- Sc₃NiZn₂ intermetallic (P-3m1, #164), external pressure of 3 GPa: r2SCAN cell volume per atom 17 Å3/atom
- TiSi (Cmmm): SG4 cell volume per atom 14 Å3/atom